Calculated properties

1. La4Al2O9 (P21/c), La_Al defect, 4e site (0.15, 0.19, 0.62): r2SCAN with HSE06 band edges zero-phonon energy for electron capture at a centre of charge +1 4.65 eV, d_FC (electron capture, initial charge state +1) 1.42 eV, average vibrational quantum for electron capture by a centre of charge +1 53 meV, lower bound on the Huang–Rhys factor S for electron capture in charge state +1 26.6, classical ΔE_b for nonradiative electron capture at charge +1 1.84 eV, emission maximum assuming radiative electron capture by a center of charge +1 3.23 eV